Within HSE06 (partly with r2SCAN force constants) + T-matrix and Boltzmann transport, the Moᵢ defect in zincblende gallium arsenide in F-43m, No. 216 (neutral, 1e20 defects/cm³) (remark: the same calculation in r2SCAN missed its lab check; from a small supercell, whose images affect the defect strongly) is found to have an avg. phonon-defect relaxation rate 1/τ_def (f = 0.5 THz) of 0.048 ns⁻¹, an avg. phonon-defect relaxation rate 1/τ_def (f = 1 THz) of 1.1 ns⁻¹, an avg. phonon-defect relaxation rate 1/τ_def (f = 1.5 THz) of 13 ns⁻¹, an avg. phonon-defect relaxation rate 1/τ_def (f = 2 THz) of 120 ns⁻¹, an avg. phonon-defect relaxation rate 1/τ_def (f = 3 THz) of 100 ns⁻¹ and an avg. phonon-defect relaxation rate 1/τ_def (f = 4 THz) of 130 ns⁻¹.

The Y_C defect in 4H-silicon carbide (4H polytype, quasi-cubic (k) C site, charge +3, Y relaxed off the site, like an interstitial beside a vacancy, no free-carrier scattering, 1e20 defects/cm³) was studied in PBEsol (partly with r2SCAN force constants) + T-matrix and Boltzmann transport (remark: the same calculation in r2SCAN missed its lab check on dopants that give free carriers; the defect's scattering is probably a little low; from a small supercell, whose images affect the defect strongly; sensitive to a small gap between the defect's levels), where its avg. phonon-defect relaxation rate 1/τ_def (f = 2 THz) equals 2.2 ns⁻¹, its avg. phonon-defect relaxation rate 1/τ_def (f = 3 THz) equals 82 ns⁻¹, its avg. phonon-defect relaxation rate 1/τ_def (f = 4 THz) equals 150 ns⁻¹, its avg. phonon-defect relaxation rate 1/τ_def (f = 6 THz) equals 170 ns⁻¹, its avg. phonon-defect relaxation rate 1/τ_def (f = 8 THz) equals 240 ns⁻¹ and its avg. phonon-defect relaxation rate 1/τ_def (f = 12 THz) equals 240 ns⁻¹.

Within HSE06 (partly with r2SCAN force constants) + T-matrix and Boltzmann transport, Cu on C's site in C in Fd-3m (charge -1, 2 unpaired electrons, no free-carrier scattering, 1e20 defects/cm³) (remark: the same calculation in r2SCAN missed its lab check on dopants that give free carriers; leaves out scattering by the defect's spin or reorientation; rough, as its spin state depends on the k-points) is found to have an avg. phonon-defect relaxation rate 1/τ_def (f = 4 THz) of 4.3 ns⁻¹, an avg. phonon-defect relaxation rate 1/τ_def (f = 6 THz) of 280 ns⁻¹, an avg. phonon-defect relaxation rate 1/τ_def (f = 8 THz) of 500 ns⁻¹, an avg. phonon-defect relaxation rate 1/τ_def (f = 12 THz) of 200 ns⁻¹, an avg. phonon-defect relaxation rate 1/τ_def (f = 16 THz) of 150 ns⁻¹ and an avg. phonon-defect relaxation rate 1/τ_def (f = 24 THz) of 120 ns⁻¹.

Within HSE06 (partly with r2SCAN force constants) + T-matrix and Boltzmann transport, Mg on Ge's site in zinc-blende GeSi in F-43m (ordered model, neutral, 2 unpaired electrons, 1e20 defects/cm³) (remark: the same calculation in r2SCAN missed its lab check; leaves out scattering by the defect's spin or reorientation; the change in the bonds probably reaches beyond the atoms calculated; rough, as its electronic state depends on the k-points; the real, disordered material conducts heat much less well) is found to have an avg. phonon-defect relaxation rate 1/τ_def (f = 0.5 THz) of 0.057 ns⁻¹, an avg. phonon-defect relaxation rate 1/τ_def (f = 1 THz) of 1.0 ns⁻¹, an avg. phonon-defect relaxation rate 1/τ_def (f = 1.5 THz) of 6.4 ns⁻¹, an avg. phonon-defect relaxation rate 1/τ_def (f = 2 THz) of 40 ns⁻¹, an avg. phonon-defect relaxation rate 1/τ_def (f = 3 THz) of 110 ns⁻¹ and an avg. phonon-defect relaxation rate 1/τ_def (f = 4 THz) of 74 ns⁻¹.